InS, free-standing 2D crystal, isotropic in-plane strain of -0.5%
functional: r2SCAN
E_vac − E_VBM: 6.0 eV

MoTe₂, free-standing 2D crystal, isotropic in-plane strain of -0.5%
functional: LDA
E_vac − E_VBM: 5.1 eV

GaTe, free-standing 2D crystal
functional: r2SCAN
E_vac − E_VBM: 5.5 eV

W2Se3S, sheet
functional: r2SCAN+rVV10
remark: doubtful
E_vac − E_VBM: 5.6 eV